Computed values

- SrZn11Al (C2/m): r2SCAN elastic constant (C46) -1.0 GPa